PET-OMat-S (machine-learned potential) run on MgSbS2I (C2/m) finished: elastic-constant Debye temperature TD = 232.6 K
DFT-HSE06 run on Cu3Zn (P4/mmm) finished: heat of formation = -0.1 eV atom⁻¹; vs experiment: Cu3Zn (phase not stated): formation enthalpy -30.1 kJ/mol (298 K)
DFT-PBEsol run on Mg3ZnO4 (Cmmm), at 4 GPa (remark: without LO-TO splitting) finished: highest phonon wavenumber at q = 0 (without LO–TO splitting) = 573 cm^-1
HSE03 run on Hf2TiSeS5 (P1) (remark: doubtful: it includes the strain energy of another functional's geometry) finished: energy of mixing ΔE_mix (reference states: Hf2TiSe6 and Hf2TiS6, both in space group R-3) = 0.175 meV atom⁻¹
DFT-HSE06 run on BaCN2 (barium carbodiimide) (C2/m) finished: calculated band gap Eg = 4.1 eV
DFT-r2SCAN run on SnGe (Pmma) (remark: metallic, and in good metals electrons carry most of the heat; the lattice part leaves out scattering by electrons, so may be too high) finished: frequency of the lowest Γ-point optical mode (negative values denote imaginary frequencies) = 53.29 cm^-1, mean phonon thermal conductivity κph at a temperature of 300 K = 21.63 W/(m K), mean phonon thermal conductivity κph at 300 K, excluding phonon-isotope scattering = 23.11 W/(m K)
r2SCAN+rVV10 run on Zr3O (P6322) finished: D(E) averaged from about 0.2 eV below to about 0.2 eV above EF = 0.626 states/eV per atom
LDA (VWN) run on V2CAsP (P2/m) (remark: doubtful: it includes the strain energy of another functional's geometry) finished: energy of mixing ΔE_mix (reference states: V2CAs2 and V2CP2, both in space group R-3m) = 35.26 meV atom⁻¹
PET-MAD-S 1.6 (machine-learned potential) run on Ti2AgGa (Fm-3m) (remark: without LO-TO splitting) finished: highest phonon wavenumber at q = 0 (without LO–TO splitting) = 216 cm^-1
DFT-PBEsol run on B7NP6 (I-4m2) finished: K0 = 183 GPa
DFT-r2SCAN run on NaHClBr (Cm), +0.75% biaxial strain in the (100) plane (remark: doubtful: two programs disagree under PBEsol) finished: smallest first-neighbour distance of chlorine = 1.428 Å, maximum distance from Cl to its first-shell neighbors = 1.428 Å
DFT-HSE06 run on Sc2GaAlN4 (P3m1) finished: calculated smallest direct gap = 3.966 eV
DFT-HSE06 run on CaSc2TiO6 (R-3) finished: heat of formation = -3.4 eV atom⁻¹
DFT-PBEsol run on AlAg2InO4 (P-3m1) (remark: without LO-TO splitting) finished: highest phonon wavenumber at q = 0 (without LO–TO splitting) = 680 cm^-1
TM run on TaNiCu4 (F-43m) finished: cell volume per atom = 12 Å3/atom
DFT-r2SCAN run on triclinic CaGe2O5 finished: heat of formation = -2.3 eV atom⁻¹